First-principles data

At the HSE06 hybrid DFT level, an interstitial fluorine atom paired with an interstitial fluorine atom (F_{i}–F_{i}) in ZnGaInO4 (space group P2/m, #10) (cation-ordered supercell, global-minimum configuration found per charge state) (remark: not checked against measurements) shows a relaxation volume for q = -2, EF at the VBM of 13.9 Å³, a trace of the relaxation volume tensor for q = -2, EF at the CBM of 6.5 Å³, a dE_f/dε_∥ ((001) biaxial strain, tension positive, charge state -2, EF = E_VBM) of -443 meV/% and a dE_f/dε (uniaxial stress ∥ [100], tensile ε > 0, q = -2, EF = E_VBM) of -97 meV/%.

At the transition-state theory on optB88-vdW//r2SCAN+rVV10 level, the reaction [C5H8O2]H* + RuO4 → [C5H8O2]ORuO2(OH)* at a full inhibitor layer of pivalic acid (bound by tBuCOOH + OH* → C5H9O2* + H2O; 2.8 per nm²) on amorphous SiO2 with 4.1 OH/nm² (A = 1.45 nm², P = 10 Pa) (remark: not checked against measurements; one patch of a glass that a learned potential made; the slab has a lower form; with estimated vibrations) shows a log10 of the net turnover frequency in s⁻¹ at 150 °C, neglecting competing reactions of -9.0, a log10 of the net turnover frequency in s⁻¹ at 250 °C, neglecting competing reactions of -7.2 and a log10 of the net turnover frequency in s⁻¹ at 350 °C, neglecting competing reactions of -5.9.

According to rev-vdW-DF2, the band of the O-H stretch of OH bonded to two Hf (the 2nd highest in wavenumber of 3 such; 2 modes per cell) on amorphous HfO2 with 6.7 OH/nm² (in-plane cell area of 1.2 nm²) (remark: not checked against measurements; one small patch, and a learned potential made the glass) has an IR intensity per cell from the dynamic dipole normal to the surface of 55 km/mol.

According to DD-PBE0, interstitial Cu at the Σ7 (321)[-111] symmetric tilt grain boundary in diamond-cubic Si (in charge state +1, with 1.66 nm² of boundary area per solute atom) (remark: not checked against measurements; no finite-size charge correction) has an impurity segregation energy at the preferred site with respect to an interstitial position in bulk Si (negative = exothermic) of -0.47 eV.